Crystal & Symmetry & Case & Method & Remark & Result \\
\hline
InTe & R-3m & -0.8% isotropic strain within the (0001) plane & PET-OMAD-S+D3(BJ) (machine-learned potential) & - & elastic strain energy 0.857 meV/atom; mean in-plane stress (negative in compression) -0.522 GPa \\
CuC$_2$N$_3$ & Cmcm & (010) biaxial strain, ε$_∥$ = +2%, ε$_⊥$ = 0 & rVV10 & doubtful: it relaxed to a cell whose proportions differ from the given one's by over 8% & calculated E$_{gap}$ 2.05 eV \\